Calculated properties

Crystal, Symmetry, System, Functional, Remark, Result
CsRbScTlCl6, F-43m, -, DFT (PBEsol), -, mass density 3.485 g/cm3; mean nearest-neighbour (NN) spacing 2.797 angstrom; unit cell dimension a 10.90 angstrom; avg. distance from Cs to its 12 NNs 3.864 angstrom; avg. distance from Rb to its 12 NNs 3.864 angstrom
NbWO4, Cmmm, "(100) surface, 14.0 Å film", DFT (r2SCAN), -, γ_surf 1.51 J/m²
MgCdZn4O6, P3m1, "N substituting for O (site 3 of 6), 1 in 18", DFT-LDA, doubtful, net spin magnetic moment per cell 0.217 μ_B; maximum local spin moment 0.059 μ_B
KNaTe, Pnma, "neutral point defect V_Te, 24-atom supercell, elemental reference states", WC, -, ΔEf 3.93 eV